Calculated properties

The (010) facet of monoclinic NbTi₃CN₃ (space group Cm, monoclinic) (4.5 Å thin film) was studied in WC (remark: doubtful: it includes the strain energy of another functional's geometry), where its γ_surf equals 3.32 J/m^2. The (110) facet of NaCl (16.1 Å thin film) was studied in PET-MAD-S 1.6 (machine-learned potential), where its γ_surf equals 0.39 J/m^2. In experiments on NaCl (Fm-3m), the surface energy is 0.3 J/m² (single crystal). The (110) facet of Cu (9.0 Å thin film) was studied in PBEsol (remark: doubtful: it includes the strain energy of another functional's geometry), where its γ_surf equals 1.85 J/m^2. Experiment gives Cu (Fm-3m) a mean surface energy of 1.7 J/m² (solid-vapor). The (11-20) surface of WSiC2 (space group P63mc) (7.8 Å film) was studied in PBEsol (remark: doubtful: it includes the strain energy of another functional's geometry), where its γ_surf equals 2.23 J/m^2. Within spline MEAM (force field), the (111) surface of W (space group Pm-3n) (8.4 Å film) is found to have a γ_surf of 3.18 J/m^2. Measurements on W (Im-3m) find a mean surface energy of 2.8 J/m² (crystal-vapor). The (11-20) facet of rhombohedral ZrSiC₂ (space group R3m, rhombohedral) (9.9 Å thin film) was studied in PBE (remark: doubtful: it includes the strain energy of another functional's geometry), where its γ_surf equals 1.25 J/m^2. Within WC, the (0001) surface of α-quartz SiO2 (space group P3221) (5.5 Å film) (remark: doubtful: it includes the strain energy of another functional's geometry) is found to have a γ_surf of 2.33 J/m^2. Experiment gives SiO2 (quartz, P3121) a mean surface energy of 0.78 J/m² (powder). Within PBEsol, the (110) facet of tetragonal CdCa₃O₄ (space group P4/mmm, tetragonal) (11.9 Å thin film) is found to have a γ_surf of 0.70 J/m^2.